DFT results

We ran r2SCAN+rVV10 on the removal of one surface atom as SiH2(g) on H/Si(111), coverage 10.4 H nm⁻², adsorbed on the clean 2×2 adatom/rest-atom reconstruction (1.53 nm² cell) (remark: not checked against measurements; a rebuilt layer, which a real surface needn't reach; an upper bound) and found that its removal energy (at the easiest site found, with any ligands taken from the surface) is 3.02 eV. When the removal of one surface atom as H2O(g) on pristine rutile SnO₂(110) after adsorption of 1.6 HCl/nm² (1.29 nm² cell) is calculated with r2SCAN+rVV10 (remark: not checked against measurements; an upper bound; sensitive to the slab's thickness), the removal energy (at the easiest site found, with any ligands taken from the surface) is 4.99 eV. When the removal of one surface atom as H2O(g) on H-covered amorphous InGaZnO₄ (5.2 H/nm², initially bare) (1.16 nm² cell) is calculated with rev-vdW-DF2//r2SCAN+rVV10 (remark: not checked against measurements; a rebuilt layer, which a real surface needn't reach; an upper bound; one patch of a glass that a learned potential made), the removal energy (at the easiest site found, with any ligands taken from the surface) is 1.44 eV. We ran RPBE//r2SCAN+rVV10 on the removal of one surface atom as SiCl4(g) on β-Si₃N₄(10-10) slab, initially unpassivated, carrying adsorbed chlorine at an areal density of 9.1 atoms/nm² (1.32 nm² cell) (remark: not checked against measurements; a rebuilt layer, which a real surface needn't reach; an upper bound) and found that its removal energy (at the easiest site found, with any ligands taken from the surface) is 1.22 eV. We ran r2SCAN+rVV10 on the removal of one surface atom as Al(g) on O-adsorbed Al(110) (θ = 2.2 O/nm², initially adsorbate-free surface) (0.90 nm² cell) (remark: not checked against measurements; an upper bound) and found that its removal energy (at the easiest site found, with any ligands taken from the surface) is 4.17 eV. We ran rev-vdW-DF2//r2SCAN+rVV10 on the removal of one surface atom as H2O(g) on originally bare (0001) face of alpha-Al₂O₃ after uptake of 10.2 HCl molecules per square nanometer (1.37 nm² cell) (remark: not checked against measurements; a rebuilt layer, which a real surface needn't reach; an upper bound) and found that its removal energy (at the easiest site found, with any ligands taken from the surface) is 1.80 eV. When the removal of one surface atom as SiH2(g) on Si₀.₅Ge₀.₅(100)-(2×1), one H per dimer atom, with 0.8 HCl nm⁻² adsorbed (1.23 nm² cell) is calculated with rev-vdW-DF2//r2SCAN+rVV10 (remark: not checked against measurements; a rebuilt layer, which a real surface needn't reach; an upper bound; one random arrangement of the alloy), the removal energy (at the easiest site found, with any ligands taken from the surface) is 4.34 eV. When the removal of one surface atom as AuBr3(g) on Br-adsorbed Au(100) (θ = 17.8 Br/nm², initially adsorbate-free surface) (1.34 nm² cell) is calculated with RPBE//r2SCAN+rVV10 (remark: not checked against measurements; a rebuilt layer, which a real surface needn't reach; an upper bound), the removal energy (at the easiest site found, with any ligands taken from the surface) is -0.79 eV. When the removal of one surface atom as SiF4(g) on SiO₂(101) (α-cristobalite, starting termination 4.9 F/nm², then O → 2 F at 0.6 sites/nm²) (1.63 nm² cell) is calculated with RPBE//r2SCAN+rVV10 (remark: not checked against measurements; an upper bound), the removal energy (at the easiest site found, with any ligands taken from the surface) is 3.82 eV. When the removal of one surface atom as Ni(g) on NiAl(110) surface carrying 1.1 adsorbed sulfur atoms per nm², with no adsorbates beforehand (0.92 nm² cell) is calculated with rev-vdW-DF2//r2SCAN+rVV10 (remark: not checked against measurements; an upper bound), the removal energy (at the easiest site found, with any ligands taken from the surface) is 5.73 eV. We ran RPBE//r2SCAN+rVV10 on the removal of one surface atom as CuO(g) on O-adsorbed Cu(111) (θ = 1.5 O/nm², initially adsorbate-free surface) (0.66 nm² cell) (remark: not checked against measurements; an upper bound) and found that its removal energy (at the easiest site found, with any ligands taken from the surface) is 4.59 eV. When the removal of one surface atom as GaF3(g) on GaN(0001) with 75% of the surface Ga atoms terminated by NH₂ and 25% by NH₃, after replacement of 5.7 NH₂/nm² with F (1.05 nm² cell) is calculated with RPBE//r2SCAN+rVV10 (remark: not checked against measurements; an upper bound; the polar slab has an unscreened field), the removal energy (at the easiest site found, with any ligands taken from the surface) is 6.14 eV. We ran r2SCAN+rVV10 on the removal of one surface atom as TiBr4(g) on pristine rutile TiO₂(110) after adsorption of 3.5 HBr/nm² (1.15 nm² cell) (remark: not checked against measurements; an upper bound; sensitive to the slab's thickness) and found that its removal energy (at the easiest site found, with any ligands taken from the surface) is 4.95 eV. We ran r2SCAN+rVV10 on the removal of one surface atom as MoOF4(g) on Mo(110), with half a layer of O in threefold hollows (2×1), after adsorbing 7.2 F per nm² (1.12 nm² cell) (remark: not checked against measurements; a rebuilt layer, which a real surface needn't reach; an upper bound) and found that its removal energy (at the easiest site found, with any ligands taken from the surface) is 6.22 eV. When the removal of one surface atom as GaCl(g) on GaAs(110) surface carrying 1.5 adsorbed chlorine atoms per nm², with no adsorbates beforehand (1.35 nm² cell) is calculated with rev-vdW-DF2//r2SCAN+rVV10 (remark: not checked against measurements; an upper bound), the removal energy (at the easiest site found, with any ligands taken from the surface) is 1.93 eV. We ran RPBE//r2SCAN+rVV10 on the removal of one surface atom as H2O(g) on rearranged form of bare β-Ga2O3(010), after adsorbing 15.3 HF per nm² (1.37 nm² cell) (remark: not checked against measurements; a rebuilt layer, which a real surface needn't reach; an upper bound) and found that its removal energy (at the easiest site found, with any ligands taken from the surface) is 0.52 eV. We ran r2SCAN+rVV10 on the removal of one surface atom as CH2(g) on initially bare diamond(100), with symmetric dimers (2×1), after adsorbing 23.7 H per nm² (1.01 nm² cell) (remark: not checked against measurements; a rebuilt layer, which a real surface needn't reach; an upper bound; r2SCAN+rVV10's magnetism here may be an artefact) and found that its removal energy (at the easiest site found, with any ligands taken from the surface) is 4.29 eV. When the removal of one surface atom as AlF3(g) on RuAl(110) surface carrying 12.0 adsorbed fluorine atoms per nm², with no adsorbates beforehand (1.00 nm² cell) is calculated with RPBE//r2SCAN+rVV10 (remark: not checked against measurements; a rebuilt layer, which a real surface needn't reach; an upper bound; r2SCAN+rVV10's magnetism here may be an artefact), the removal energy (at the easiest site found, with any ligands taken from the surface) is 1.99 eV. When the removal of one surface atom as SiF4(g) on 4H-SiC(0001), with one H on each top Si atom, after adsorbing 6.1 HF per nm² (0.98 nm² cell) is calculated with RPBE//r2SCAN+rVV10 (remark: not checked against measurements; a rebuilt layer, which a real surface needn't reach; an upper bound; on the hexagonally stacked one of this polytype's two terraces), the removal energy (at the easiest site found, with any ligands taken from the surface) is 2.52 eV. When the removal of one surface atom as H2O(g) on hydroxylated wurtzite ZnO(0001), with 5.6 bridging OH per nm², after adsorbing 1.8 HF per nm² (1.08 nm² cell) is calculated with HSE06//r2SCAN+rVV10 (remark: not checked against measurements; a rebuilt layer, which a real surface needn't reach; an upper bound; the polar slab has an unscreened field), the removal energy (at the easiest site found, with any ligands taken from the surface) is 1.07 eV. We ran rev-vdW-DF2//r2SCAN+rVV10 on the removal of one surface atom as MgF2(g) on hydroxylated MgO(111) with 13.1 bridging OH/nm², plus 2.2 adsorbed HF/nm² (0.92 nm² cell) (remark: not checked against measurements; a rebuilt layer, which a real surface needn't reach; an upper bound) and found that its removal energy (at the easiest site found, with any ligands taken from the surface) is 6.22 eV. We ran r2SCAN+rVV10 on the removal of one surface atom as InCl3(g) on (111)-oriented bixbyite In₂O₃ hydroxylated to 3.4 bridging OH per nm² and then covered with 4.5 adsorbed HCl per nm² (1.78 nm² cell) (remark: not checked against measurements; a rebuilt layer, which a real surface needn't reach; an upper bound) and found that its removal energy (at the easiest site found, with any ligands taken from the surface) is 3.91 eV. When the removal of one surface atom as Rh(g) on bare Rh(111) surface (0.75 nm² cell) is calculated with RPBE//r2SCAN+rVV10 (remark: not checked against measurements; an upper bound; its electronic state is in doubt; r2SCAN+rVV10's magnetism here may be an artefact), the removal energy (at the easiest site found, with any ligands taken from the surface) is 6.11 eV. When the removal of one surface atom as TiH(g) on initially bare TiN(100), after adsorbing 16.8 H per nm² (0.71 nm² cell) is calculated with rev-vdW-DF2//r2SCAN+rVV10 (remark: not checked against measurements; a rebuilt layer, which a real surface needn't reach; an upper bound), the removal energy (at the easiest site found, with any ligands taken from the surface) is 7.64 eV. We ran RPBE//r2SCAN+rVV10 on the removal of one surface atom as W(g) on H-adsorbed W(110) (θ = 14.2 H/nm², initially adsorbate-free surface) (0.85 nm² cell) (remark: not checked against measurements; an upper bound) and found that its removal energy (at the easiest site found, with any ligands taken from the surface) is 8.79 eV. We ran HSE06//r2SCAN+rVV10 on the removal of one surface atom as HfCl4(g) on hydroxylated (001)-oriented monoclinic HfO₂ with 7.6 bridging OH nm⁻², plus 5.7 adsorbed HCl nm⁻² (1.05 nm² cell) (remark: not checked against measurements; a rebuilt layer, which a real surface needn't reach; an upper bound) and found that its removal energy (at the easiest site found, with any ligands taken from the surface) is 2.16 eV. We ran r2SCAN+rVV10 on the removal of one surface atom as GeH2(g) on initially bare Ge(100), with buckled dimers (p(2×2)), after adsorbing 3.1 H per nm² (1.28 nm² cell) (remark: not checked against measurements; an upper bound) and found that its removal energy (at the easiest site found, with any ligands taken from the surface) is 4.98 eV. We ran HSE06//r2SCAN+rVV10 on the removal of one surface atom as AlCl3(g) on AlN(10-10) surface carrying 4.3 adsorbed chlorine atoms per nm², with no adsorbates beforehand (0.93 nm² cell) (remark: not checked against measurements; a rebuilt layer, which a real surface needn't reach; an upper bound) and found that its removal energy (at the easiest site found, with any ligands taken from the surface) is 6.38 eV. We ran RPBE//r2SCAN+rVV10 on the removal of one surface atom as Ir(g) on Cl-adsorbed Ir(111) (θ = 3.9 Cl/nm², initially adsorbate-free surface) (0.76 nm² cell) (remark: not checked against measurements; an upper bound) and found that its removal energy (at the easiest site found, with any ligands taken from the surface) is 6.84 eV.